Calculated properties

When an arsenic substitutional on oxygen in rutile SnO$_{2}$ (chemical potentials referenced to the elemental phases) is calculated with HSE (remark: not checked against measurements), the defect formation energy at the valence band maximum (q = +3) is -0.14 eV. When an added Co atom in a-Al$_{2}$SiO$_{5}$ (averaged over the lowest-energy site in each cell) is calculated with PBEsol on r2SCAN geometries (remark: not checked against measurements; a learned potential made the glass), the double donor level (+2/+1) above E$_{v}$ is 1.94 eV, the donor level (+1/0) above E$_{v}$ is 2.38 eV and the acceptor level (0/−1) above E$_{v}$ is 3.54 eV. We ran RPBE//r2SCAN+rVV10 on the reaction O-Ta(NtBu)(NEt2)2* + H2O → O-Ta(NtBu)(NEt2)(OH)* + HNEt2 (co-reactant's ligand exchange; following O-H* + Ta(NtBu)(NEt2)3 → O-Ta(NtBu)(NEt2)2* + HNEt2; the grafted Ta is bonded to one O and two OH of the surface) on hydroxylated α-Al$_{2}$O$_{3}$(0001), with 15.3 bridging OH per nm² (in-plane supercell area of 1.37 nm²) (remark: r2SCAN+rVV10 missed its lab check on barriers; a higher saddle may lie on the way; a lower path may exist) and found that its barrier height ΔE‡ referenced to the adsorbed reactant state is 1.16 eV, its energy of the transition state with respect to the infinitely separated reactants is 0.95 eV and its transition-state energy relative to the adsorbed products is 0.63 eV. We ran r2SCAN+rVV10 on the reaction Al-O + HBr → Al-Br + H-O of one molecule with one Al-O bond in a-Al$_{2}$SiO$_{5}$ (one scissile bond of 1.92 Å chosen for a low-energy transition state and product, 5 O around the attacked Al, 3 Al around the leaving O at 124° and 127° to the scissile bond) (remark: this method missed its lab check on reaction energies; a learned potential made the glass; other bonds change too; the search is unsure in glasses with a metal) and found that its overall reaction energy from the free gas molecule and guest-free glass to the product (negative if downhill) is -0.88 eV. We ran PBEsol ΔSCF on r2SCAN+rVV10 geometries on an N atom (bonded to 2 C and Al; accepting an H bond from O) of intact adsorbed Al(NMe2)3 on am-HfO$_{2}$ with a surface OH concentration of 6.7 per nm² (adsorption density 0.84 nm⁻²) (remark: its lab check passed, but had no case like this; one small patch, and a learned potential made the glass; at best metastable, as a reacted form is lower) and found that its N 1s BE (vs. E$_{vac}$ of the adsorbate-free surface, one-point calibration to experiment) is 402.96 eV. When the gas-phase formation of Ta(CH$_{3}$S)Br$_{4}$ and HBr from TaBr$_{5}$ and CH$_{3}$SH by protonolysis is calculated with PW6B95-D3(BJ)//ωB97X-D3(BJ) (remark: the same calculation in ωB97M-V missed its lab check on activation energies; the saddle lies below the separated products), the enthalpic barrier at 298 K from infinitely separated reactants along the singlet reaction path is 11.0 kJ/mol. We ran PBE0-D3(BJ) on r2SCAN+rVV10 geometries on the reaction La-O + H2 → La-H + H-O of one molecule with one La-O bond in a-La$_{2}$Si$_{2}$O$_{7}$ (one scissile bond of 2.36 Å chosen for a low-energy transition state and product, 7 O around the attacked La, 3 La around the leaving O at 109° and 110° to the scissile bond) (remark: barely checked against measurements; a learned potential made the glass; probably about 0.2 eV too low, to judge by coupled cluster on molecules; the search is unsure in glasses with a metal; includes the molecule's move from another atom, where it may react more easily; the attacked bond doesn't fully break) and found that its E$_{TS}$ − E(lowest state of the molecule beside the bond) is 0.35 eV. When an O atom (neighbours Zn at 1.97 Å (which has 4 O), Zn at 1.98 Å (5 O), In at 2.10 Å (6 O), In at 2.27 Å (5 O)) in amorphous InGaZnO_x (In/Ga/Zn molar ratio 1/1/4) (pristine structure from quench run 6, 1 eV line broadening, absolute energy scale set by the measured peak of ZnO) is calculated with LAK with a full core hole on r2SCAN geometries (remark: such values missed their lab check; a learned potential made the glass), the O K-edge absorption onset at a cross section of 0.25 Mb is 531.48 eV, the O K-edge absorption centroid position in the 528–548 eV window is 538.55 eV, the energy position of peak 1 of 2 in the O K-edge X-ray absorption near-edge structure is 532.8 eV and the O K-edge absorption peak energy (2nd of 2 peaks) is 537.4 eV. We ran PBEsol on r2SCAN geometries on a gallium substitutional on nitrogen in TaN in P$\bar{6}$2m, #189 (element-rich limits at μ$_{i}$ = μ$_{i}$(pure element) or where a vacancy formation energy reaches zero, other compounds neglected) (remark: not checked against measurements; may not be converged with the cell's size) and found that its solution energy of Ga under Ta-rich conditions, relative to bulk Ga is 5.13 eV and its solution energy of Ga under N-rich conditions, relative to bulk Ga is 7.82 eV. When interstitial H near the interface of non-crystalline SiO$_{2}$ on β-Ga$_{2}$O$_{3}$(010) (5.3 Å into the β-Ga2O3 from interface 2, bonded to 1 O at charge +1, bonded to 1 O at charge -1) is calculated with HSE (remark: one site in one model; shallow levels aren't counted; the H stays a proton, with its electrons on the stack's own atoms), the most stable charge state q with Fermi level at the valence-band maximum of β-Ga$_{2}$O$_{3}$ is 1 e and the favored defect charge state with the Fermi level at E$_{C}$ of β-Ga$_{2}$O$_{3}$ is -1 e. We ran RPBE//rev-vdW-DF2 on MoO$_{2}$Cl$_{2}$* on Si-precovered Mo(321), 5.4 Si nm⁻² (in-plane cell area 1.11 nm²) (remark: the same calculation in rev-vdW-DF2 missed its lab check on clean surfaces; it may split as it lands; an adsorbed state may be short-lived) and found that its shift in adsorption energy vs. the clean surface (positive if weaker) is 2.13 eV. When the surface reaction O$_{2}$(ad) → 2 O(ad) on Ir(111) with coadsorbed cyclopentadienyl at 1.9 nm⁻² (in-plane cell area 1.61 nm²) is calculated with RPBE//rev-vdW-DF2 (remark: not checked against measurements; an adsorbed state may be short-lived; the layer has a lower arrangement that the search missed), the reaction energy for separately adsorbed reactants and products is -1.95 eV.